CuMnSTe (No. 160); DFT-r2SCAN; modulus of elasticity in shear: 10.7 GPa; Young's modulus (Y): 30.3 GPa; Poisson's ratio: 0.41; crystal density: 4.99 g cm⁻³; B: 58.8 GPa; universal elastic anisotropy index: 1.9
KDy(SO4)2·H2O (P21/c); DFT-r2SCAN; modulus of elasticity in shear: 21.3 GPa; Young's modulus (Y): 54.5 GPa; Poisson's ratio: 0.28; crystal density: 3.67 g cm⁻³; B: 37.5 GPa; universal elastic anisotropy index: 1.6
NH4VO(PO4)·H2O (P21); r²SCAN+U+rVV10; modulus of elasticity in shear: 13.8 GPa; Young's modulus (Y): 34.1 GPa; Poisson's ratio: 0.23; crystal density: 2.43 g cm⁻³; B: 8.1 GPa; universal elastic anisotropy index: 9.3
niobium manganese ruthenium boride (Nb5MnRu10B4) (No. 83); DFT-r2SCAN; modulus of elasticity in shear: 150 GPa; Young's modulus (Y): 380 GPa; Poisson's ratio: 0.27; crystal density: 10 g cm⁻³; B: 275 GPa; universal elastic anisotropy index: 0.03
Ca2RuP4 (P21/c); DFT-r2SCAN; modulus of elasticity in shear: 57.3 GPa; Young's modulus (Y): 142 GPa; Poisson's ratio: 0.24; crystal density: 3.75 g cm⁻³; B: 89.0 GPa; universal elastic anisotropy index: 0.92
strontium bismuth antimonide (Sr10Bi3Sb3) (No. 189); r²SCAN+rVV10; modulus of elasticity in shear: 22.3 GPa; Young's modulus (Y): 54.5 GPa; Poisson's ratio: 0.22; crystal density: 5.24 g cm⁻³; B: 31.0 GPa; universal elastic anisotropy index: 0.56
LaZnGa intermetallic (No. 194); DFT-r2SCAN; modulus of elasticity in shear: 46.3 GPa; Young's modulus (Y): 112 GPa; Poisson's ratio: 0.22; crystal density: 6.47 g cm⁻³; B: 63.5 GPa; universal elastic anisotropy index: 0.66
Y2Ag2Se3S (Cm); DFT-r2SCAN; modulus of elasticity in shear: 29.1 GPa; Young's modulus (Y): 75.5 GPa; Poisson's ratio: 0.30; crystal density: 5.75 g cm⁻³; B: 61.6 GPa; universal elastic anisotropy index: 0.27